First-principles data

Formula; Symmetry; System; Theory; Work function Φ [eV]
Y₃CBi (101̄0) surface; P6₃/mmc; thickness t = 17.5 Å; DFT-LDA; 3.1